Simulation summary

| Formula | Symmetry | Theory | Formation enthalpy [eV per atom] |
|---|---|---|---|
| Sc3GeSe2 | #12 | r2SCAN meta-GGA | -1.60 |
| Ba3(BO3)As | P63/mmc | r2SCAN+rVV10 | -2.58 |